{"compound": "Ca4WSnO8", "space_group": "P4/mmm, #123", "system": "in the Sr4WSnO8 lattice", "method": "PBEsol", "density of states within about 0.4 eV of the Fermi level [states/eV per atom]": 0.203}
{"compound": "In6NSb2PAs2", "space_group": "Cm", "method": "r2SCAN+SOC", "density of states within about 0.4 eV of the Fermi level [states/eV per atom]": 0.115}
{"compound": "Cd4La3CePd8", "space_group": "R-3m, #166", "method": "PBEsol+SOC", "density of states within about 0.4 eV of the Fermi level [states/eV per atom]": 1.084}
{"compound": "W2MoReSe8", "space_group": "Imm2, #44", "system": "(010) in-plane biaxial strain of +3%", "method": "optB88-vdW", "density of states within about 0.4 eV of the Fermi level [states/eV per atom]": 0.299}